Computed values

HSE06 on r2SCAN geometries predicts that a Ga atom (bonded to 4 O; 2.75 Å from the defect) at an O vacancy holding one H (charge +1; as H on metal; the missing O was bonded to 1 In, 1 Ga and 1 Zn; nearest metals Zn at 2.0 Å, Ga at 2.0 Å, In at 2.5 Å, Ga at 2.7 Å and Ga at 3.1 Å) in glassy InGaZnO4 (remark: such values missed their lab check; a learned potential made the glass) has a NQCC C_Q for Ga-71 of -18.0 MHz.